Calculated properties

| Compound | Symmetry | Theory | Result |
|---|---|---|---|
| tetragonal Ag9In2Sn | No. 123 | r2SCAN meta-GGA | PDOS(E_F) of silver 4d orbitals per eV per atom of Ag 0.050; PDOS(E_F) of indium 5s orbitals per eV per atom of In 0.12; PDOS(E_F) of indium 5p orbitals per eV per atom of In 0.53; PDOS(E_F) of tin 5s orbitals per eV per atom of Sn 0.10; PDOS(E_F) of tin 5p orbitals per eV per atom of Sn 0.61 |
| orthorhombic AgEuIn | No. 44 | r2SCAN meta-GGA | PDOS(E_F) of europium 5d orbitals per eV per atom of Eu 0.49; PDOS(E_F) of europium 4f orbitals per eV per atom of Eu 0.77; PDOS(E_F) of silver 4d orbitals per eV per atom of Ag 0.044; PDOS(E_F) of indium 5s orbitals per eV per atom of In 0.034; PDOS(E_F) of indium 5p orbitals per eV per atom of In 0.71 |
| rhombohedral Hf2Ir3V | No. 166 | r2SCAN meta-GGA | PDOS(E_F) of hafnium 5d orbitals per eV per atom of Hf 0.89; PDOS(E_F) of vanadium 3d orbitals per eV per atom of V 0.98; PDOS(E_F) of iridium 5d orbitals per eV per atom of Ir 0.43 |
| monoclinic PPd8Si2 | No. 12 | r2SCAN meta-GGA | PDOS(E_F) of palladium 4d orbitals per eV per atom of Pd 0.21; PDOS(E_F) of silicon 3p orbitals per eV per atom of Si 0.32; PDOS(E_F) of phosphorus 3p orbitals per eV per atom of P 0.31 |
| Y8SnBi3Te4 | R-3m | r²SCAN+rVV10 | PDOS(E_F) of tellurium 5p orbitals per eV per atom of Te 0.069 |
| trigonal Ga2Pd2YZn | No. 164 | r2SCAN meta-GGA | PDOS(E_F) of yttrium 4d orbitals per eV per atom of Y 0.62; PDOS(E_F) of palladium 4d orbitals per eV per atom of Pd 0.21; PDOS(E_F) of zinc 3d orbitals per eV per atom of Zn 0.010; PDOS(E_F) of gallium 4s orbitals per eV per atom of Ga 0.037; PDOS(E_F) of gallium 4p orbitals per eV per atom of Ga 0.47 |
| monoclinic AsSb2TeY4 | No. 10 | r²SCAN+rVV10 | PDOS(E_F) of yttrium 4d orbitals per eV per atom of Y 0.37; PDOS(E_F) of antimony 5s orbitals per eV per atom of Sb 0.002; PDOS(E_F) of antimony 5p orbitals per eV per atom of Sb 0.073; PDOS(E_F) of arsenic 4s orbitals per eV per atom of As 0.002; PDOS(E_F) of arsenic 4p orbitals per eV per atom of As 0.056; PDOS(E_F) of tellurium 5s orbitals per eV per atom of Te 0.003 |
| ScRu3Ga2 | P-3m1 | r2SCAN meta-GGA | PDOS(E_F) of scandium 3d orbitals per eV per atom of Sc 0.15; PDOS(E_F) of ruthenium 4d orbitals per eV per atom of Ru 1.11; PDOS(E_F) of gallium 4s orbitals per eV per atom of Ga 0.028; PDOS(E_F) of gallium 4p orbitals per eV per atom of Ga 0.22 |
| orthorhombic Fe2InLa2 | No. 71 | r2SCAN meta-GGA | PDOS(E_F) of lanthanum 5d orbitals per eV per atom of La 0.60; PDOS(E_F) of lanthanum 4f orbitals per eV per atom of La 0.083; PDOS(E_F) of iron 3d orbitals per eV per atom of Fe 0.82; PDOS(E_F) of indium 5s orbitals per eV per atom of In 0.020; PDOS(E_F) of indium 5p orbitals per eV per atom of In 0.44 |
| tetragonal La2ScY9 | No. 123 | r2SCAN meta-GGA | PDOS(E_F) of lanthanum 5d orbitals per eV per atom of La 0.67; PDOS(E_F) of lanthanum 4f orbitals per eV per atom of La 0.081; PDOS(E_F) of yttrium 4d orbitals per eV per atom of Y 0.76; PDOS(E_F) of scandium 3d orbitals per eV per atom of Sc 0.70 |
| Sr2Au3Zn5 | P-4m2 | r2SCAN meta-GGA | PDOS(E_F) of strontium 4d orbitals per eV per atom of Sr 0.62; PDOS(E_F) of gold 5d orbitals per eV per atom of Au 0.053; PDOS(E_F) of zinc 3d orbitals per eV per atom of Zn 0.006 |
| orthorhombic EuIn4Ir | No. 51 | r2SCAN meta-GGA | PDOS(E_F) of europium 5d orbitals per eV per atom of Eu 0.29; PDOS(E_F) of europium 4f orbitals per eV per atom of Eu 0.80; PDOS(E_F) of iridium 5d orbitals per eV per atom of Ir 0.29; PDOS(E_F) of indium 5s orbitals per eV per atom of In 0.026; PDOS(E_F) of indium 5p orbitals per eV per atom of In 0.22 |